With r2SCAN+rVV10, we obtain for layered hexagonal (held flat) Al0.67Sc0.33N with Ca on 6.25% of the cation sites and compensating vacancies on 2.08% of the N sites (stress-free, one quasi-random Al29Sc16Ca3N47 cell) a mean net Bader charge of Al of 2.50 e, a mean net Bader charge of Sc of 1.87 e, a mean net Bader charge of Ca of 1.40 e and a mean net Bader charge of N of -2.27 e.
With ωB97M-V without VV10//ωB97X-D3(BJ), we obtain for gaseous In(CF3)3 (name: tris(trifluoromethyl)indium) (remark: not checked against measurements) a mean electronic polarisability at zero frequency of 12.1 Å³.
With PBEsol, we obtain for rutile TiO2 with 2 Sn for Ti in 8 formula units (one quasi-random cell, stress-free, space group P1, the ideal rutile cell's axes a ≤ b) (remark: not checked against measurements) a lattice parameter a of 4.644 Å, a cell length b of 4.647 Å, a unit-cell edge length c of 3.011 Å and a formula-unit volume of 32.49 Å³.
Calculations on Ga on Si's site next to interstitial Fe in diamond cubic Si (space group Fd-3m) (charge +1, spin 2, about Cs symmetry, nucleus: Si with 4 Si at 2.36 to 2.42 Å and 1 Fe at 2.72 Å, 2.72 Å from the atom with the most spin) with PBEsol on HSE06 geometries (remark: the isotropic part lacks core polarization) yield an isotropic part of the ²⁹Si hyperfine tensor of -3.98 MHz and an axial component b of the ²⁹Si hyperfine tensor (A∥ = a + 2b) of -1.21 MHz.
With HISS, we obtain for self-trapped holes (a peroxide at charge +2) in amorphous In-Ga-Zn oxide (In:Ga:Zn = 2:1:1) (on atoms within a few Å of an O site at the top of the valence band, originally bonded to Zn at 1.98 Å, In at 2.15 Å, In at 2.17 Å, In at 2.32 Å) (remark: a learned potential made the glass; not checked against measurements, and a related check on crystals missed; a single hole may be bound too weakly; one site in one model; a lower form of another sort isn't counted) an Ec − ε(2+/+) of 0.86 eV, a donor ionization energy (+/0) of 2.07 eV, an ε(2+/+) − Ev of 2.18 eV and an ε(+/0) − Ev of 0.97 eV.
Calculations on the reaction P2(g) → P2* (adsorption of a growth species) on clean (001) surface of GaAs in the β2(2×4) structure (cell cross-section 2.55 nm² parallel to the surface) with ωB97M-V//r2SCAN+rVV10 (remark: not checked against measurements) yield an E_ads (negative for exothermic adsorption) of -0.88 eV.
With ωB97X-D3(BJ), we obtain for gaseous AlHCl2⁻ (doublet, anion of: dichlorohydridoaluminium) a zero-point energy correction of 0.240 eV.
With rev-vdW-DF2, we obtain for the reaction Mo(N(CH3)2)* + O* → Mo(CH3NCH2)* + OH* on Mo(110) (remark: this method puts whole depositions too far uphill) an energy change of the surface reaction, each species adsorbed on its own of 0.35 eV.
With r2SCAN ΔSCF on HSE06 geometries, we obtain for a Zr atom (bonded to 7 O at 2.03 to 2.26 Å; 6.3 Å into the orthorhombic Hf0.5Zr0.5O2 from the interface) in a stack of orthorhombic Hf0.5Zr0.5O2(100) on amorphous SiO2 (remark: atoms' shifts narrowly missed their lab check; one small model of the interface; the alloy is an ordered stand-in) a Zr 3d binding energy minus its mean value inside the orthorhombic Hf0.5Zr0.5O2 of 0.07 eV.
With HSE06-D3(BJ)//r2SCAN+rVV10, we obtain for the reaction [C4H10N]H* + HfCp(NMe2)3 → [C4H10N]Hf(C5H5)(NMe2)2* + HNMe2 (HfCp(NMe2)3 = (cyclopentadienyl)tris(dimethylamido)hafnium) at a full inhibitor layer of butylamine (bound by BuNH2 → C4H11N*; 1.7 per nm²) on NH2/NH-terminated amorphous Si3N4 (4.3 NH2/nm², 4.3 NH/nm²) (cell footprint 1.16 nm²) (remark: not checked against measurements; an unconfirmed saddle; its edge-sharing tetrahedra may be unusually reactive; one patch of a glass that a learned potential made; other bonds change too; the slab has a lower form) a saddle-point energy relative to the isolated reactants of -0.01 eV and an activation energy Ea referenced to the adsorbed state of 1.08 eV.
With r2SCAN, we obtain for polar orthorhombic (Pca21) ZrO2 with uncompensated vacancies on 1.56% of the O sites ((111) film at 0% biaxial strain, Zr32O63 cell, single domain, axis 1 the long one and 3 along the polarization as counted from fluorite) (remark: not checked against measurements) a piezoelectric coefficient e33 of -1.64 C/m2, a piezoelectric coefficient e31 of -1.80 C/m2, a piezoelectric coefficient e32 of -1.86 C/m2, a piezoelectric coefficient e15 of -0.27 C/m2 and a piezoelectric coefficient e24 of 0.73 C/m2.
Calculations on CH3F on Co/Si-terminated CoSi(100) with detailed balance with unit sticking on optB88-vdW//rev-vdW-DF2 (remark: the same calculation in rev-vdW-DF2 missed its lab check on binding energies) yield a log10 k_des(200 °C) in s⁻¹ of 11.1, a log10 k_des(300 °C) in s⁻¹ of 11.7 and a log10 k_des(400 °C) in s⁻¹ of 12.0.
With RPBE//rev-vdW-DF2, we obtain for the reaction Ru(dmpd)* → Ru(CH3C(CH)CHC(CH2)CH3)* + H* on Ru(10-15) (dmpd: 2,4-dimethylpentadienyl) (remark: this method puts whole depositions too far uphill) an energy change of the surface reaction, each species adsorbed on its own of -0.39 eV.
With PBE0-D3(BJ)/SMD//B3LYP-D4, we obtain for the Ge(SiH3)(OH)2-SiH3 + HF2⁻ + NH4⁺ reaction (aqueous, Ge-Si cleavage, SiGe cluster model) (microsolvated by 3 additional H2O, c(preassociated etchant) = 1 mol/L, associative path) (remark: this method missed its lab check) a reactant-complex free energy at 25 °C, referenced to the free reactants of 10.0 kJ mol⁻¹, a ΔG of TS1 for Ge-F bond formation at 25 °C with respect to the separate reactants of 46.8 kJ mol⁻¹, a relative free energy ΔG of the adduct IM1 at 25 °C (separated reactants taken as zero) of 32.8 kJ mol⁻¹, a free energy of the second transition state (Ge–Si bond breaking) relative to the isolated reactants at 25 °C of 130.0 kJ mol⁻¹, a Gibbs free energy of the second intermediate (bond cleaved, new group on the central atom) relative to the separated reactants at 25 °C of 128.6 kJ mol⁻¹ and a ΔG(TS3, H transfer) vs. separated reactants at 25 °C of 127.3 kJ mol⁻¹.
With rev-vdW-DF2//r2SCAN+rVV10, we obtain for the reaction O-H* + HfCl4 → O-HfCl3* + HCl at a full inhibitor layer of butylphosphonic acid (bound by BuPO3H2 + OH* → PC4H10O3* + H2O; 5.6 per nm²), less one molecule per cell, on Cu2O(100) with 5.6 bridging OH per nm² (a model of copper's native oxide) (1.43 nm² cell) (remark: not checked against measurements; from a constrained structure, not a true saddle; the reference layer relaxed to a lower form; the true top may be higher) a saddle-point energy relative to the isolated reactants of 1.14 eV, an activation energy Ea referenced to the adsorbed state of 1.58 eV and a TS energy on the inhibited surface relative to that on the uninhibited surface, each at its best site of 1.66 eV.
With r2SCAN+rVV10//rev-vdW-DF2, we obtain for the reaction Co(acac)3(g) + 2 SiH4(g) → CoSi2(s) + 6 C2H4(g) + 3 CO2(g) + 5/2 H2(g) (acac: acetylacetonate) (remark: this method missed its lab check, putting depositions too far uphill) a ΔE_rxn (electronic) of 3.36 eV, a reaction free energy ΔG(T = 200 °C, pi = 1 bar for each gas) of -3.06 eV, a reaction free energy ΔG(T = 300 °C, pi = 1 bar for each gas) of -4.31 eV and a reaction free energy ΔG(T = 400 °C, pi = 1 bar for each gas) of -5.55 eV.